Computed values

compound; space group; functional; shear modulus G [GPa]; tensile modulus [GPa]
MnFeBeSi; I-4m2; r²SCAN; 99; 251
ErRuSn; Pnma; GGA-PBE; 34; 92
WReB; Fmmm; r²SCAN; 174; 452
Cr5B3; I4/mcm; GGA-PBE; 197; 483